{"formula": "O adlayer on the Ru(10-11) surface", "case": "0.93 nm² cell", "xc": "rev-vdW-DF2", "integral formation energy per adsorbate at 1.1 nm⁻², referred to gaseous O2 [eV]": -3.14, "integral formation energy per adsorbate at 4.3 nm⁻², referred to gaseous O2 [eV]": -3.06, "integral formation energy per adsorbate at 7.6 nm⁻², referred to gaseous O2 [eV]": -2.89, "integral formation energy per adsorbate at 9.7 nm⁻², referred to gaseous O2 [eV]": -2.69, "integral formation energy per adsorbate at 11.9 nm⁻², referred to gaseous O2 [eV]": -2.47, "integral formation energy per adsorbate at 15.1 nm⁻², referred to gaseous O2 [eV]": -2.18}
{"formula": "adsorbed HCOO on the (111) surface of iridium", "case": "1.03 nm² cell", "xc": "rev-vdW-DF2", "remark": "a forced packing, past saturation", "average formation energy per adsorbate at a coverage of 10.7 nm⁻², relative to gas-phase H2O, CH4 and H2 [eV]": 1.94, "average formation energy per adsorbate at a coverage of 11.6 nm⁻², relative to gas-phase H2O, CH4 and H2 [eV]": 2.27}
{"formula": "adsorbed (CH3)3CN on the (321) surface of molybdenum", "case": "1.11 nm² cell", "xc": "r²SCAN+rVV10//rev-vdW-DF2", "remark": "not checked against measurements", "average formation energy per adsorbate at a coverage of 0.9 nm⁻², relative to gas-phase CH4, NH3 and H2 [eV]": 1.00, "average formation energy per adsorbate at a coverage of 1.8 nm⁻², relative to gas-phase CH4, NH3 and H2 [eV]": 0.98, "average formation energy per adsorbate at a coverage of 2.7 nm⁻², relative to gas-phase CH4, NH3 and H2 [eV]": 1.04, "average formation energy per adsorbate at a coverage of 3.6 nm⁻², relative to gas-phase CH4, NH3 and H2 [eV]": 1.14, "average formation energy per adsorbate at a coverage of 4.5 nm⁻², relative to gas-phase CH4, NH3 and H2 [eV]": 1.72}
{"formula": "titanium adatom layer on the silicon-terminated (111) surface of TiSi2 in the C54 structure", "case": "1.36 nm² cell", "xc": "rev-vdW-DF2", "remark": "not checked against measurements; lies above a mixture of thinner and denser layers in rev-vdW-DF2; the program warned about an electronic state", "mean formation energy per adsorbate at 4.4 per nm², against Ti(s) [eV]": -0.13}
{"formula": "CH3O on NiSi(111) with mixed Ni/Si termination", "case": "1.16 nm² cell", "xc": "optB88-vdW//rev-vdW-DF2", "remark": "not checked against measurements; the surface itself rearranges; may be far too high, as forms that rebuild the surface were set aside", "average formation energy per adsorbate at a coverage of 11.2 nm⁻², relative to gas-phase CH4, H2O and H2 [eV]": 0.50}
{"formula": "layer of atomic nitrogen adsorbed on silicon-terminated TiSi(210) (cell axes ordered b < c < a)", "case": "0.97 nm² cell", "xc": "RPBE//rev-vdW-DF2", "remark": "not checked against measurements; the surface itself rearranges; lies above a mixture of thinner and denser layers in rev-vdW-DF2; may be far too high, as forms that rebuild the surface were set aside", "integral formation energy per adsorbate at 12.3 nm⁻², referred to gaseous N2 [eV]": -0.44}
{"formula": "CH3C* adlayer on Mo–Si-terminated tetragonal MoSi2(110)", "case": "1.25 nm² cell", "xc": "optB88-vdW//rev-vdW-DF2", "remark": "not checked against measurements; the surface itself rearranges", "mean energy of formation per adsorbate from CH4(g) and H2(g) at 8.8 per nm² [eV]": 2.04, "mean energy of formation per adsorbate from CH4(g) and H2(g) at 9.6 per nm² [eV]": 2.19, "mean energy of formation per adsorbate from CH4(g) and H2(g) at 10.4 per nm² [eV]": 2.30}
{"formula": "an adlayer of atomic Cl on Rh(211)", "case": "1.07 nm² cell", "xc": "optB88-vdW//rev-vdW-DF2", "remark": "the surface itself rearranges", "integral formation energy per adsorbate at 11.2 nm⁻², referred to gaseous Cl2 [eV]": -1.58, "integral formation energy per adsorbate at 12.2 nm⁻², referred to gaseous Cl2 [eV]": -1.48, "integral formation energy per adsorbate at 13.1 nm⁻², referred to gaseous Cl2 [eV]": -1.39, "integral formation energy per adsorbate at 15.0 nm⁻², referred to gaseous Cl2 [eV]": -1.13}
{"formula": "adlayer of Cp on Co/Si-terminated CoSi2(110)", "case": "1.21 nm² cell", "xc": "r²SCAN+rVV10//rev-vdW-DF2", "remark": "not checked against measurements", "mean energy of formation per adsorbate from CH4(g) and H2(g) at 0.8 per nm² [eV]": 5.46, "mean energy of formation per adsorbate from CH4(g) and H2(g) at 1.6 per nm² [eV]": 5.43, "mean energy of formation per adsorbate from CH4(g) and H2(g) at 2.5 per nm² [eV]": 5.43, "mean energy of formation per adsorbate from CH4(g) and H2(g) at 3.3 per nm² [eV]": 5.70, "mean energy of formation per adsorbate from CH4(g) and H2(g) at 4.1 per nm² [eV]": 6.20}
{"formula": "Me-amd adlayer on Ni(111)", "case": "1.32 nm² cell, Me-amd: N,N'-dimethylacetamidinate", "xc": "optB88-vdW//rev-vdW-DF2", "remark": "not checked against measurements", "average formation energy per adsorbate at a coverage of 0.8 nm⁻², relative to gas-phase CH4, NH3 and H2 [eV]": 3.00, "average formation energy per adsorbate at a coverage of 1.5 nm⁻², relative to gas-phase CH4, NH3 and H2 [eV]": 3.04, "average formation energy per adsorbate at a coverage of 2.3 nm⁻², relative to gas-phase CH4, NH3 and H2 [eV]": 3.08, "average formation energy per adsorbate at a coverage of 3.0 nm⁻², relative to gas-phase CH4, NH3 and H2 [eV]": 3.07, "average formation energy per adsorbate at a coverage of 3.8 nm⁻², relative to gas-phase CH4, NH3 and H2 [eV]": 3.37}